Calculated properties

Within GGA-PBEsol, SrGa2TiO6 in P4/mmm is found to have a ΔE$_f$ of -1.97 eV per atom. Within PBE0@PBE, ordered W$_{0.5}$Mo$_{0.5}$S$_2$ in P-6m2 (+2.4% uniaxial strain along [11-20], other dimensions held) is found to have a calculated lowest direct bandgap of 2.617 eV. In the lab, unstrained W0.5Mo0.5S2 (alloy, P63/mmc) shows a smallest direct gap of 1.86 eV (300 K, A exciton transition energy, exciton binding not added). Pd2Ni6GeSi7 in Pm was studied in MACE-MPA-0 (machine-learned potential), where its shear modulus (VRH average) equals 66.40 GPa, its Young's modulus (Voigt–Reuss–Hill average) equals 174.2 GPa, its Voigt-Reuss-Hill Poisson ratio ν$_{VRH}$ equals 0.312, its polycrystalline longitudinal sound velocity equals 6.026 km s⁻¹, its isotropic aggregate V$_S$ equals 3.152 km s⁻¹ and its θ$_D$ from elastic constants equals 447.0 K. argutite (germanium dioxide) (+1.6% uniaxial strain along [100]) was studied in WC, where its hole effective mass m$_h$* harmonically averaged over directions equals 2.659 mₑ, its E$_{strained}$ − E$_{unstrained}$ equals 0.906 meV per atom and its uniaxial stress (+ tensile, − compressive) equals 1.963 GPa. Within GGA-PBEsol, VRuNb2O8 in Immm (+2% biaxial strain in the (001) plane, other dimensions held) (remark: doubtful) is found to have a ⟨d$_{NN}$⟩ of 1.994 Å, a d$_{min}$(Ru–first shell) of 2.016 Å and a first-shell Ru bond distance (max.) of 2.068 Å. Within rigid-ion Morse (force field), ilmenite-type zinc metatitanate in R-3 is found to have a volume of 10.4 Å3/atom. fluorite-type magnesium fluoride was studied in HSE06@PBE, where its calculated band-gap energy equals 8.65 eV. In the lab, MgF2 (P42/mnm) shows an optical gap of 11.8 eV (single crystal, approximate one-photon absorption edge). the palladium platinum sulfide PdPtS$_2$ in P-3m1 was studied in GGA-PBEsol (remark: doubtful: the cell is unstable against strain in DFT), where its c$_{11}$ equals 156.6 GPa, its c$_{12}$ equals 151.6 GPa, its c$_{13}$ equals 123.1 GPa, its c$_{33}$ equals 214.4 GPa and its c$_{44}$ equals -17.71 GPa.